We ran r2SCAN meta-GGA on Ga5Al2P3Sb4 (No. 8) and found that its lattice constant a is 7.174 Å, its lattice constant b is 4.142 Å and its lattice constant c is 23.81 Å.
We ran r2SCAN meta-GGA on Hf5Ga2C3 (No. 12) and found that its lattice constant a is 5.693 Å, its lattice constant b is 3.287 Å and its lattice constant c is 16.67 Å.
We ran HSE06 hybrid DFT on Sb-site Ge (8-fold site) in Cs6AlSb3 (No. 11) (1 in 12) and found that its lattice constant a is 11.07 Å, its lattice constant b is 6.569 Å, its lattice constant c is 12.82 Å, its mean distance from the doped site to its nearest neighbour is 2.465 Å and its change in volume per atom is -0.205 %.
We ran r²SCAN+D3(BJ) on Sr2SI2 (C2/m) and found that its lattice constant a is 7.737 Å, its lattice constant b is 4.468 Å, its lattice constant c is 10.73 Å, its density is 4.130 g/cm³, its mean distance to the nearest neighbour is 3.140 Å and its mean distance from S to its 6 nearest neighbours is 3.076 Å.
When TlHSnF6 (No. 1) is calculated with DFT (PBEsol), the lattice constant a is 4.848 Å, the lattice constant b is 5.474 Å and the lattice constant c is 5.900 Å.
When BaCu3O4 (No. 223) is calculated with r2SCAN meta-GGA, the lattice constant a is 5.857 Å, the density is 6.480 g/cm³, the mean distance to the nearest neighbour is 2.129 Å and the mean distance from Cu to its 4 nearest neighbours is 2.071 Å.
When Ca2Cu3NiAs4 (No. 115) is calculated with r2SCAN meta-GGA, the lattice constant a is 4.167 Å, the lattice constant c is 9.965 Å, the density is 6.039 g/cm³, the mean distance to the nearest neighbour is 2.564 Å and the mean distance from Cu to its 4 nearest neighbours is 2.447 Å.
When HgGeSb2 (I-42d) is calculated with r2SCAN meta-GGA, the lattice constant a is 6.384 Å and the lattice constant c is 12.38 Å.